Calculated properties

Task: estimate the r²SCAN+rVV10//rev-vdW-DF2 result for the decomposition of surface-bound BH3 to surface-bound BH2 and H on Mo(321) with 3.6 coadsorbed N(CH3)2 per nm² (1.11 nm² surface supercell) (remark: the same calculation in rev-vdW-DF2 missed its lab check on clean surfaces' barriers; the layer rearranges into a higher form than its reference, and a lower one may exist).
Answer: E_a,rev (from separately adsorbed products) 0.69 eV

Task: estimate the optB88-vdW//rev-vdW-DF2 result for bond scission in SiBr2* yielding SiBr* + Br* on Si-terminated NbSi2(10-12) after adsorption of an additional 15.6 Si atoms nm⁻² (1.53 nm² surface supercell) (remark: the same calculation in rev-vdW-DF2 missed its lab check on clean surfaces' barriers; the surface itself rearranges; the layer rearranges into a lower form than its reference; an adsorbed state may be short-lived; the layer has a lower arrangement that the search missed; the layer is metastable).
Answer: E_a,rev (from separately adsorbed products) 0.12 eV